DFT results

When GaN (hexagonal, P63mc) with 6.25% Al occupancy on the Ga site (2.7×10²¹ cm⁻³) (periodic array of neutral dopants, at the undoped r2SCAN lattice, no spin-orbit coupling) is calculated with r²SCAN (remark: not checked against measurements), the calculated band gap of the pristine host is 2.327 eV and the calculated occupied–unoccupied gap of the doped cell on the sampled k-grid is 2.424 eV. We ran HSE06 on r2SCAN geometries on AlP (F-43m) with Mg on 1.56% of the Al sites (3.8×10²⁰ cm⁻³) (periodic array of neutral dopants, at the undoped r2SCAN lattice, no spin-orbit coupling) (remark: not checked against measurements) and found that its calculated band gap of the pristine host is 2.286 eV. We ran LAK on r2SCAN geometries on InGaZnO₄:As (R3m, 11.1% substitution on the In site, [As] = 1.4×10²¹ cm⁻³) (crystal with Ga and Zn in separate layers, periodic array of neutral dopants, at the undoped r2SCAN lattice, site symmetry m, no spin-orbit coupling) (remark: not checked against measurements) and found that its calculated band gap of the pristine host is 1.981 eV. We ran r²SCAN on cadmium-doped InSb (F-43m) with a dopant concentration of 2.3×10²⁰ atoms/cm³ (1.56% of the indium replaced) (periodic array of neutral dopants, at the undoped r2SCAN+rVV10 lattice, no spin-orbit coupling) (remark: not checked against measurements) and found that its calculated band gap of the pristine host is 0.106 eV. When substitutionally F-doped MgZnO₂ (Pmc21, 3.12% of O sites, 1.3×10²¹ cm⁻³) (ordered alloy, periodic array of neutral dopants, site beside 2 Mg and 2 Zn, at the undoped r2SCAN lattice, site symmetry m, no spin-orbit coupling) is calculated with LAK on r2SCAN geometries (remark: not checked against measurements), the calculated band gap of the pristine host is 2.852 eV.